Calculated properties

Within r2SCAN, ordered Sr0.5Ca0.5AlSi (P-3m1) is found to have a D(EF) of 0.37 per eV per atom.
Ga3PtSc3 (C2/m) was studied in r2SCAN, where its interband ε2 at 0.5 eV equals 53, its interband ε2 at 0.75 eV equals 46, its interband ε2 at 1 eV equals 38, its interband ε2 at 1.25 eV equals 30, its interband ε2 at 1.5 eV equals 23 and its interband ε2 at 2 eV equals 14.
Within r2SCAN, LaMg3Ni8 (R3m) is found to have an EFG Vzz (La) of -1.67 ×10²¹ V/m², a quadrupole asymmetry parameter for lanthanum of 0.00, a magnitude of e²qQ/h at the La site of 8.33 MHz and a highest La NQR frequency of 1.78 MHz.
Within r²SCAN+U+rVV10, CoMn3O8 (R-3m) is found to have a magnetization of 0.94 T.
Rh12Si7Y2 (P-3) was studied in r2SCAN, where its spectral reflectance R(λ) at 450 nm equals 53 %, its spectral reflectance R(λ) at 550 nm equals 57 %, its spectral reflectance R(λ) at 633 nm equals 59 % and its spectral reflectance R(λ) at 650 nm equals 58 %.
Ra2VCl6 (P21/c) was studied in r²SCAN+U+rVV10, where its E(VB) − E(VB−1) in the spin channel of the valence-band maximum equals 0.03 eV.
Within r2SCAN, PPd5Zn (P4/mmm) is found to have an EFG Vzz (Zn) of -0.28 ×10²¹ V/m², a quadrupole asymmetry parameter for zinc of 0.00, a magnitude of e²qQ/h at the Zn site of 0.829 MHz, a highest Zn NQR frequency of 0.249 MHz, an EFG Vzz (P) of 0.21 ×10²¹ V/m² and a quadrupole asymmetry parameter for phosphorus of 0.00.
Within r2SCAN, NPdV2 (Pmmn) is found to have a ħω_p of 3.17 eV, a root-mean-square Fermi velocity of 2.33 ×10⁵ m/s, a ρλ of 12.8 ×10⁻¹⁶ Ω m², a lowest Drude plasma frequency of 1.48 eV, a maximum plasma energy ħω_p of 4.00 eV and a ρλ along the most favorable axis of 8.55 ×10⁻¹⁶ Ω m².
Fe6RhIr (P4/mmm) was studied in r2SCAN, where its ρλ product along the least favorable axis equals 14.2 ×10⁻¹⁶ Ω m² and its degree of transport spin polarisation equals 43 %.
Ag2Cl8KRh (P-1) was studied in r²SCAN+rVV10, where its heat of formation equals -0.94 eV/atom.
Within r²SCAN+U, Fe2RhO6 (P42/mnm) is found to have a lightness (L*) of 66, a redness (a*) of 3, a colour coordinate b* of 7 and a CIELAB chroma C* of 7.
Al4Zn (I4/m) was studied in r2SCAN, where its magnitude of e²qQ/h at the Al site equals 1.38 MHz and its highest Al NQR frequency equals 0.365 MHz.